Simulation summary

Formula & Functional & Remark & Result \\
\hline
largely disordered Be3Mg deposited on a-Al2O3, with 7 O/nm² at the interface & r²SCAN & a learned potential made the glass; this method failed its lab check & effective work function (EWF) 3.091 eV \\
crystalline Pt3Sc deposited on a-Al2O3 & r²SCAN & a learned potential made the glass; this method failed its lab check & effective work function (EWF) 4.882 eV \\
Zn3Ta deposited on a-SiO2 & r²SCAN & a learned potential made the glass & effective work function (EWF) 4.157 eV; metal work function after separation from the dielectric 4.284 eV; work of separation W_sep without relaxation 0.295 J/m^2 \\
MoZr on amorphous ZrO2 & r²SCAN & a learned potential made the glass; this method failed a lab check: effective work function on HfO₂ & effective work function (EWF) 3.798 eV \\
crystalline NbRh on amorphous Al2O3 with 2 O/nm² between them & r²SCAN & a learned potential made the glass; this method failed its lab check & effective work function (EWF) 4.529 eV \\
crystalline Mo3WN4 deposited on a-ZrO2 & r²SCAN & a learned potential made the glass; this method failed its lab check & effective work function (EWF) 4.466 eV \\
Cd3W deposited on a-SiO2 & r²SCAN & a learned potential made the glass & effective work function (EWF) 3.751 eV; metal work function after separation from the dielectric 3.905 eV; work of separation W_sep without relaxation 0.175 J/m^2 \\
crystalline MoZn deposited on a-HfO2, with 4.5 O/nm² at the interface & r²SCAN & a learned potential made the glass; this method failed its lab check & effective work function (EWF) 4.824 eV \\